Computed values

HISS gives an H interstitial near the HfO2/GaAs(110) interface (5.4 Å into the amorphous HfO2 from interface 1, the upper (110) face of GaAs against HfO2, bonded to 1 O at charge +1, bonded to 2 Hf at charge -1) (remark: one site in one model; one charge is only metastable; the H stays a proton, with its electrons on the stack's own atoms; the same calculation in HSE06 missed its lab check) an ε(+1/0) − E_VBM, GaAs of 1.76 eV and an ε(0/-1) − E_VBM, GaAs of -1.25 eV. TASK predicts that an As-site vacancy near the interface of Al2O3 atop As-terminated GaAs(001) (3.6 Å into the GaAs from interface 1, the upper As-terminated (001) face of GaAs against Al2O3, at a site bonded to 4 Ga) (remark: one site in one model; a metastable level in HSE06; the defect moves or rebonds away from this site; not converged with the cell's size; the same calculation in HSE06 missed its lab check) has an ε(0/-1) − E_VBM, GaAs of 0.51 eV, an ε(-1/-2) − E_VBM, GaAs of 0.94 eV and an ε(-2/-3) − E_VBM, GaAs of 1.05 eV.